We ran r2SCAN+rVV10 on the etch step (*N)3SiF + H2O(g) → (*N)2SiF(OH) + *NH (H2O breaking the Si-N back bond) on amorphous Si3N4 with 4.3 NH2 and 4.3 NH per nm² (at a site where one Si atom starts bonded to F at 1.59, N at 1.73, N at 1.76, N at 1.78 Å, 1.16 nm² cell) (remark: its edge-sharing tetrahedra may be unusually reactive; one patch of a glass that a learned potential made; one site of one small amorphous model; the surface is metastable, as it has a lower form) and found that its bond distance of the new Si–O bond in the final state is 1.64 Å and its bond distance of the new N–H bond in the final state is 1.01 Å.
When the gas-phase dissociative ionization e⁻ + HNEt2 → CH3CH2NHCH2CH2⁺ (rearranged) + H + 2 e⁻ (parent molecule: diethylamine) is calculated with ωB97M-V//ωB97X-D3(BJ), the thermodynamic energy threshold E_thr at 0 K is 9.02 eV.